Simulation summary

Q: What does rev-vdW-DF2 give for NiCp(NO) adsorbed on Al-terminated NiAl(100) (remark: an adsorbate's ring lies on the surface, and has nearly left its metal)?
A: The internal Ni-N bond length of the adsorbate is 1.83 Å, the internal Ni-O bond length of the adsorbate is 2.13 Å and the internal N-O bond length of the adsorbate is 1.48 Å.

Q: What does DD-r2SCAN give for an Ag-on-Si substitution (Ag_Si) in quartz (silica) [No. 154] (μ_tot(q = +1) = 2 μB, μ_tot(q = 0) = 1 μB) (remark: the same atoms are lower as another defect; such values missed their lab check)?
A: The vertical emission energy for radiative electron capture at charge state +1 is 6.44 eV, the vertical optical ionization energy, electron to the conduction band, initial charge state 0 is 8.97 eV, the vertical emission energy for radiative capture of a hole by the defect in charge state 0 is 1.61 eV and the vertical photoionisation energy for hole release from charge state +1 is 4.14 eV.

Task: estimate the HSE06 ΔSCF on r2SCAN+rVV10 geometries result for a C atom (bonded to H and 2 C; one of 5 alike) of intact adsorbed aniline on chlorine-passivated Si0.5Ge0.5(100)-2×1 surface (one Cl on each dimer atom) (adsorbed at a surface density of 0.82 × 10¹⁴ per cm²) (remark: not checked against measurements; one random arrangement of the alloy).
Answer: C 1s binding energy shift referenced to the C bonded to H and 2 C in gas-phase C6H5NH2, average of 5 such atoms 0.42 eV

Task: estimate the r2SCAN meta-GGA result for ZnS [P63mc] (wurtzite structure, in tension along [10-10], other stresses relaxed).
Answer: true stress σ at a tensile strain of 15% 12.1 GPa, true stress σ at a tensile strain of 15.4% 12.2 GPa, true stress σ at a tensile strain of 15.8% 12.2 GPa, true stress σ at a tensile strain of 17.5% 11.9 GPa and true stress σ at a tensile strain of 20% 5.88 GPa

Q: What does HSE06 ΔSCF give for an O atom (bonded to 2 Ge at 1.69 to 1.88 Å with an angle of 122°; 1.9 Å from the defect's centre; 5.3 Å into the amorphous GeO2 from the interface) at a Ge dangling bond (backed by three O) (charge -1; 3.4 Å into the amorphous GeO2 from the interface) in a stack of GeO2 on (001)-oriented Ge (remark: atoms' shifts narrowly missed their lab check; one small model of the interface)?
A: The O 1s BE shift (reference: mean peak position inside the amorphous GeO2, defect absent) is -2.16 eV.

Q: What does r2SCAN+rVV10 give for cation-codoped polar orthorhombic ZrO2 containing Sr (3.12% of cation sites) and Nb (6.25% of cation sites) (stress-free, one Zr29Nb2SrO64 SQS, homogeneous ferroelectric reversal, oxygen shifting across the cation planes via the Pbcm phase) (remark: this method missed its lab check; real films switch at far lower fields)?
A: The ideal coercive field from the steepest point of the switching energy profile, forward is 13.8 MV/cm and the homogeneous-switching coercive field from the path's steepest slope, backward is 14.3 MV/cm.

Q: What does HSE06 on r2SCAN geometries give for an interstitial W impurity in carbon-doped silicon oxide (SiCOH) with 2 CH3 per 3 Si (midgap Fermi level) (remark: not checked against measurements; the glass is a bond-switching model; a higher charge may be more stable; no lower charge was tried)?
A: The energetically favoured charge state is 0.00 e.

Q: What does ωB97M-V//r2SCAN+rVV10 give for the reaction Zr* + 4 F* + CH3CN(g) → ZrF4(CH3CN)(g) at the added Zr atom (originally bonded to 6 F) on β-ZrF4(100) with one ZrF4 adunit (simulation cell with a 1.54 nm² cross-section parallel to the surface) (remark: not checked against measurements)?
A: The overall reaction energy per atom removed is 1.25 eV.

Task: estimate the LAK on r2SCAN geometries result for a Ga atom (bonded to 4 O; 3.89 Å from the defect) at an O vacancy (charge 0; the missing O was bonded to 1 Ga and 3 Zn; nearest metals Zn at 1.6 Å, Zn at 1.6 Å, Zn at 1.9 Å, Ga at 2.2 Å and Ga at 3.2 Å) in a-Ga-Zn-O (cation ratio Ga:Zn = 1:1) (remark: such values missed their lab check; a learned potential made the glass).
Answer: ⁷¹Ga NMR quadrupolar coupling parameter C_Q 19.1 MHz

Q: What does rev-vdW-DF2 give for the deposition of solid Mo from MoCl5 vapor and 5/3 equiv of gaseous Al(CH3)3 with 5/3 AlCl3 and 5/2 C2H6 as gaseous byproducts (remark: this method missed its lab check, putting depositions too far uphill)?
A: The ΔE_rxn (electronic) is -5.90 eV, the Gibbs free energy of reaction at 200 °C and 1 bar partial pressure of each gas is -6.10 eV, the Gibbs free energy of reaction at 300 °C and 1 bar partial pressure of each gas is -6.18 eV and the Gibbs free energy of reaction at 400 °C and 1 bar partial pressure of each gas is -6.24 eV.

Task: estimate the HSE06-D3(BJ)//r2SCAN+rVV10 result for the reaction O-H* + SiH3(NiPr2) → O-SiH3* + HNiPr2 (first ligand exchange) on non-crystalline Al2O3 with 7.2 surface OH per nm² (cell cross-section 1.11 nm² parallel to the surface) (remark: r2SCAN+rVV10 missed its lab check on barriers; one patch of a glass that a learned potential made).
Answer: forward reaction barrier from the adsorbed state 0.44 eV, relative energy of the transition state (zero = separated reactants) -0.54 eV, reverse reaction barrier relative to the adsorbed product state 0.69 eV and energetic span δE, max(Ej − Ei) with state j after state i, desorption included 0.44 eV

Task: estimate the r2SCAN meta-GGA result for the F-vacancy pair (F_C–V_C) in 4H-silicon carbide (on two quasi-cubic C lattice sites, total spin moment 1 μB in the +2 charge state and 0 μB in the +1 charge state, a metastable rather than ground state in the +1 charge state) (remark: this method missed its lab check).
Answer: (2+/+) CTL above the VBM 0.97 eV and (2+/+) CTL below the CBM 1.64 eV